According to PBEsol, AgCrTeF2 (space group P4/mmm) (spins up-up-down) has a magnetic moment per atom of 0.23 μ_B/atom.
According to PBEsol, Ta3TiC2Pb2 (space group P3m1) (on the lattice of Ta3TiC2Ge2) has a K$_0$ of 318 GPa.
At the PBEsol level, Ni4AuIn (space group C2/m) (at 2.5 GPa) shows an atomic volume of 12.7 A^3/atom.
At the HSE06 level, ZnAlSbSe (space group R3m) shows a calculated band-gap energy of 0.95 eV.
At the r2SCANh level, Hg$_4$Zn$_2$S$_3$Te$_3$ (space group P3m1) (pressurized to 3 GPa) (remark: doubtful: the run may have ended in a false, metastable or unconverged electronic or spin state) shows a calculated direct band gap of 0.279 eV.
At the r2SCAN level, Sr$_3$Au$_6$Zn$_3$AlGa$_2$ (space group F222) ((010)-plane biaxial strain: -1%) shows an atomic volume of 21.4 A^3/atom.
At the PBEsol level, Ru3Ag2Mn7 (space group P3m1) shows a magnetic moment per atom of 0.10 μ_B/atom.
According to PET-OMAD-S (machine-learned potential), Sr$_4$Mg$_4$SnSb$_3$ (strontium magnesium tin antimonide) (space group Pm) has a ΔH$_f$ of -0.67 eV atom⁻¹.
At the r2SCAN level, Y$_3$ScGa$_2$Se$_6$ (yttrium scandium gallium selenide) (space group Cm) ((100)-plane biaxial strain: +1.6%) shows a unit-cell parameter a of 6.917 Å, a b of 12.26 Å, a unit-cell parameter c of 7.415 Å, a ρ of 5.156 g/cc, a nearest-neighbor distance averaged over all atoms of 2.833 Å and a shortest Ga–neighbor distance in the first coordination shell of 2.926 Å.
At the HSE06 level, TlCoCl$_3$ (thallium cobalt chloride) (space group P6$_3$/mmc) (ferromagnetic alignment) shows a largest single-site spin moment (m$_{max}$) of 2.627 μ_B.
According to PBEsol, SrLi$_4$Ge$_3$ (strontium lithium germanide) (space group P4/mmm) has a calculated band-gap energy of 0.00 eV.
At the OFR2 level, Pt6GaSn (space group Fm-3m) (at 9 GPa) shows an atomic volume of 14.9 A^3/atom.
At the PET-MAD-S 1.6 (machine-learned potential) level, the Ta-W-Mo compound Ta$_2$W$_3$Mo$_2$ (space group R$\bar{3}$m) shows a ΔH$_f$ of -0.11 eV atom⁻¹.
According to LDA, the Mg-La-Pt-Ag compound Mg$_4$La$_2$PtAg (space group Amm2) has a ΔH$_f$ of -0.46 eV atom⁻¹.
According to r2SCAN, Ru$_2$Co$_3$Si$_{10}$ (ruthenium cobalt silicide) (space group R$\bar{3}$m) has a unit-cell parameter a of 3.752 Å, a unit-cell parameter c of 49.52 Å, a ρ of 5.444 g/cc, a nearest-neighbor distance averaged over all atoms of 2.291 Å, a shortest Co–neighbor distance in the first coordination shell of 2.238 Å and a longest Co–neighbour distance in the first coordination sphere of 2.327 Å.
At the r2SCAN+D3(BJ) level, C$_5$H$_6$IN$_3$O$_2$ (space group P2$_1$2$_1$2$_1$) (pressurized to 1 GPa) (remark: doubtful) shows a harmonic mean of the directional hole effective masses of 6.251 mₑ.